Calculated properties

With r2SCAN+rVV10, we obtain for a (110)-oriented surface of AsTe (Fm-3m) (AsTe-terminated, with AsTe beneath) an electron work function of 4.5 eV. With r2SCAN, we obtain for the (112) surface of Mn2Au5 (C2/m) (ending in Mn2Au5 over Mn2Au5) an electron work function of 4.8 eV. With r2SCAN, we obtain for the (01-12) surface of La2MnIr3 (R-3m) (ending in La over 2 Ir) an electron work function of 2.4 eV. With r2SCAN, we obtain for the (20-1) surface of MnNbVSe4 (Cm) (ending in Se over Se and Nb) an electron work function of 4.5 eV. With r2SCAN, we obtain for the (20-1) surface of La2Y3Pd2 (C2/m) (ending in Y over Pd) an electron work function of 3.0 eV. Calculations on a (110)-oriented surface of Ag3AsSe4 (I-42m) (Se-terminated, with 2 Ag beneath) with r2SCAN+rVV10 yield an electron work function of 5.8 eV. With r2SCAN, we obtain for the (001) surface of Mn3Pt (P-4m2) (ending in Mn over Mn) an electron work function of 4.5 eV. With r2SCAN, we obtain for a (010)-oriented surface of TiCuB (Cmcm) (Ti-terminated, with B beneath) an electron work function of 3.4 eV. With r2SCAN, we obtain for a (10-11)-oriented surface of Zr5C3As2 (R-3m) (Zr-terminated, with C, As, Zr and Zr beneath) an electron work function of 3.3 eV. Calculations on a (001)-oriented surface of Sr2As (I4/mmm) (Sr-terminated, with As beneath) with r2SCAN+rVV10 yield an electron work function of 1.7 eV. With r2SCAN, we obtain for a (20-1)-oriented surface of Ba3Ga4Si2 (C2/m) (Ba-terminated, with Ga beneath) an electron work function of 2.5 eV. Calculations on a (112)-oriented surface of pentaniobium trisilicide (I4/mcm) (Si-terminated, with 2 Nb beneath) with r2SCAN yield an electron work function of 4.3 eV. With r2SCAN, we obtain for a (10-11)-oriented surface of BaNi9P5 (P63/mmc) (P-terminated, with Ni beneath) an electron work function of 4.4 eV. With r2SCAN, we obtain for the (100) surface of DyMnB4 (Pbam) (ending in B (out of DyMnB) over B, DyMn (out of DyMnB), B, B, B, B, DyMnB, B, B, DyMnB and B) an electron work function of 4.4 eV. With r2SCAN+rVV10, we obtain for a (001)-oriented surface of BaBi2 (P21/m) (terminated by half a plane of Ba, with Bi beneath) an electron work function of 2.4 eV. With r2SCAN, we obtain for a (30-1)-oriented surface of Hf2S3 (Cc) (terminated by 0.5 S (out of Hf2S3), with Hf2S3 beneath) an electron work function of 4.6 eV.